Computed values

Within GGA-PBEsol, a C_i center in β-Ga2O3 [C2/m] (at the global minimum of its migration energy profile) (remark: a rival form or path lies close; not checked against measurements) is found to have a relaxation volume (charge +4, Fermi level at the valence band top) of 13.8 Å³ and a relaxation volume (charge +4, Fermi level at the conduction band bottom) of 43.0 Å³.